Simulation summary

silicon monotelluride (SiTe) (Cmc2$_{1}$) by optB86b-vdW → net moment 0.00 μB per atom
cubic perovskite SrNbO$_{3}$ by r²SCAN → net moment 0.00 μB per atom
TiMnFe$_{4}$ (F$\bar{4}$3m) by r²SCAN → net moment 1.88 μB per atom
CaIrSi$_{2}$ (Cmcm) by r²SCAN → net moment 0.00 μB per atom
Ca$_{3}$GaGe$_{3}$ (Imm2) by r²SCAN → net moment 0.00 μB per atom
CdTi3N2 (P63/mmc) by r²SCAN → net moment 0.00 μB per atom
TiTcN$_{2}$ (Pmmn) by r²SCAN → net moment 0.00 μB per atom
ZrTaTe$_{4}$ (P$\bar{3}$m1) by r2SCAN+D4 → net moment 0.00 μB per atom
Pd$_{5}$InSe$_{2}$ (I4/mmm) by rev-vdW-DF2 → net moment 0.00 μB per atom
SrGeTeO$_{6}$ (P312) by HSE06+D3 → net moment 0.00 μB per atom
KCuTe (P63/mmc) by r²SCAN → net moment 0.00 μB per atom
BiCuMo2O8 (C2/m) by r2SCAN+rVV10 → net moment 0.00 μB per atom
K$_{2}$Hg$_{6}$Sn (P$\bar{3}$m1) by r²SCAN → net moment 0.00 μB per atom
CuPt-ordered GaAlAs$_{2}$ by r²SCAN → net moment 0.00 μB per atom
Cu$_{16}$Hg$_{7}$RuSi$_{8}$Te$_{24}$S$_{8}$ (Cm) by r2SCAN+rVV10 → net moment 0.00 μB per atom
MoSb$_{2}$O$_{6}$ (C2/m) by r2SCAN+rVV10 → net moment 0.00 μB per atom
Ba$_{2}$SrOsO$_{6}$ (P$\bar{1}$) by r²SCAN → net moment 0.00 μB per atom
Na$_{12}$Co$_{4}$NbO$_{4}$(CO$_{3}$)$_{4}$(PO$_{4}$)$_{3}$ (P1) by r2SCAN+U → net moment 0.00 μB per atom
K2InBi (Pbcm) by r2SCAN+rVV10 → net moment 0.00 μB per atom
K2Si (R-3m) by r2SCAN+rVV10 → net moment 0.00 μB per atom
Zr$_{3}$InC (Cmcm) by r²SCAN → net moment 0.00 μB per atom
Li2FeW2O8 (P-1) by r2SCAN+rVV10 → net moment 0.00 μB per atom
MgZnGe (F$\bar{4}$3m) by r²SCAN → net moment 0.00 μB per atom
Ca3Y2Si3O12 (Ia-3d) by r²SCAN → net moment 0.00 μB per atom